According to PBEsol on r2SCAN geometries, a Ti vacancy (4.1 Å into the electrode from the electrode's outer plane; nearest its centre are C at 2.0 Å, C at 2.1 Å and Al at 2.8 Å) in a stack of monoclinic-phase HfO$_2$(001) capacitor with Ti$_3$AlC(001) electrodes (remark: atoms' shifts narrowly missed their lab check; one small model of the interface; the stack's own moments are left out) has a defect-induced C 1s BE shift in the initial-state approximation (one atom, 2.0 Å from the defect center) of -0.23 eV, a defect-induced C 1s BE shift in the initial-state approximation (one atom, 2.1 Å from the defect center) of -0.25 eV, an initial-state contribution to the defect-induced Al 2p binding-energy shift ΔE$_B$, averaged over 2 atoms at a distance of 2.8 Å from the defect center of -0.10 eV, a mean initial-state Ti 2p core-level shift (CLS) in binding energy due to the defect for 2 atoms at 2.8 Å from its centre (lower in value of 2 inequivalent sets there) of -0.03 eV, an initial-state contribution to the defect-induced Ti 2p binding-energy shift ΔE$_B$, averaged over 2 atoms 2.8 Å from the defect center (algebraically higher of 2 distinct shifts at that distance) of 0.04 eV and a mean initial-state Ti 2p core-level shift (CLS) in binding energy due to the defect for 3 atoms at 2.9 Å from its centre (lower in value of 2 inequivalent sets there) of -0.04 eV.